First-principles data

transition-state theory on HSE06-D3(BJ)//r2SCAN+rVV10 run on SiO₂(101) (α-cristobalite) with 4.9 F nm⁻², ligand transfer F* + BI3 → I* + BFI2, which hands I to a top Si atom (originally bonded to 3 O and 1 F), cell area 1.63 nm² (remark: r2SCAN+rVV10 missed its lab check on barriers) finished: log10 of the rate of crossing the barrier in s⁻¹ (from the gas at 1 Torr, per free site, 150 °C) = -11.4, log10 of the rate of crossing the barrier in s⁻¹ (from the gas at 1 Torr, per free site, 250 °C) = -9.2, log10 of the rate of crossing the barrier in s⁻¹ (from the gas at 1 Torr, per free site, 350 °C) = -7.7, log10 of the rate constant of crossing the barrier in s⁻¹ (from the adsorbed state, 150 °C) = -4.9, log10 of the rate constant of crossing the barrier in s⁻¹ (from the adsorbed state, 250 °C) = -1.6, log10 of the rate constant of crossing the barrier in s⁻¹ (from the adsorbed state, 350 °C) = 0.6